Crystal  Functional  Remark  Edge-diffusion jump rate per path along the base of the step at 25 °C [s⁻¹]  Edge-diffusion jump rate per path along the base of the step at 100 °C [s⁻¹]  Edge-diffusion jump rate per path along the base of the step at 250 °C [s⁻¹]  Edge-diffusion jump rate per path along the base of the step at 400 °C [s⁻¹]
a single Cu adatom at a close-packed step, with Si in every second site of its edge, of Cu(100)  transition-state theory on r2SCAN+rVV10  this method missed its lab check on barriers; the added element's arrangement is assumed  190000  5.6e+06  2.6e+08  2.2e+09